Computed values

KNa$_2$O$_9$P$_3$ [No. 2]
functional: r2SCAN meta-GGA
F$_{vib}$(50 K): 86 meV atom⁻¹
F$_{vib}$(100 K): 85 meV atom⁻¹
F$_{vib}$(200 K): 74 meV atom⁻¹
F$_{vib}$(298 K): 58 meV atom⁻¹
F$_{vib}$(600 K): -26 meV atom⁻¹
F$_{vib}$(1000 K): -189 meV atom⁻¹

niobium iron germanide NbFe$_6$Ge$_6$ [No. 191]
functional: r2SCAN meta-GGA
F$_{vib}$(50 K): 36 meV atom⁻¹
F$_{vib}$(100 K): 33 meV atom⁻¹
F$_{vib}$(200 K): 18 meV atom⁻¹
F$_{vib}$(298 K): -7 meV atom⁻¹
F$_{vib}$(600 K): -127 meV atom⁻¹
F$_{vib}$(1000 K): -346 meV atom⁻¹

CdZnGe2P4 [I-4]
functional: r2SCAN meta-GGA
F$_{vib}$(50 K): 43 meV atom⁻¹
F$_{vib}$(100 K): 40 meV atom⁻¹
F$_{vib}$(200 K): 25 meV atom⁻¹
F$_{vib}$(298 K): 0.0 meV atom⁻¹
F$_{vib}$(600 K): -116 meV atom⁻¹
F$_{vib}$(1000 K): -327 meV atom⁻¹

magnesium phosphide MgP$_2$ [No. 33]
functional: r2SCAN meta-GGA
F$_{vib}$(50 K): 50 meV atom⁻¹
F$_{vib}$(100 K): 48 meV atom⁻¹
F$_{vib}$(200 K): 37 meV atom⁻¹
F$_{vib}$(298 K): 16 meV atom⁻¹
F$_{vib}$(600 K): -86 meV atom⁻¹
F$_{vib}$(1000 K): -278 meV atom⁻¹

O$_{10}$P$_2$SrV$_2$ [No. 43]
functional: r2SCAN+U
F$_{vib}$(50 K): 88 meV atom⁻¹
F$_{vib}$(100 K): 87 meV atom⁻¹
F$_{vib}$(200 K): 80 meV atom⁻¹
F$_{vib}$(298 K): 67 meV atom⁻¹
F$_{vib}$(600 K): -5 meV atom⁻¹
F$_{vib}$(1000 K): -154 meV atom⁻¹

BaIn$_2$S$_2$Se$_2$ [No. 66]
functional: r2SCAN+rVV10
F$_{vib}$(50 K): 27 meV atom⁻¹
F$_{vib}$(100 K): 21 meV atom⁻¹
F$_{vib}$(200 K): -3 meV atom⁻¹
F$_{vib}$(298 K): -38 meV atom⁻¹
F$_{vib}$(600 K): -187 meV atom⁻¹
F$_{vib}$(1000 K): -446 meV atom⁻¹

intermetallic ScFe$_4$Al$_8$ [No. 139]
functional: r2SCAN meta-GGA
F$_{vib}$(50 K): 48 meV atom⁻¹
F$_{vib}$(100 K): 47 meV atom⁻¹
F$_{vib}$(200 K): 37 meV atom⁻¹
F$_{vib}$(298 K): 18 meV atom⁻¹
F$_{vib}$(600 K): -81 meV atom⁻¹
F$_{vib}$(1000 K): -270 meV atom⁻¹

barium strontium oxide Ba$_2$SrO$_3$ [No. 70]
functional: r2SCAN meta-GGA
F$_{vib}$(50 K): 33 meV atom⁻¹
F$_{vib}$(100 K): 29 meV atom⁻¹
F$_{vib}$(200 K): 10 meV atom⁻¹
F$_{vib}$(298 K): -20 meV atom⁻¹
F$_{vib}$(600 K): -153 meV atom⁻¹
F$_{vib}$(1000 K): -389 meV atom⁻¹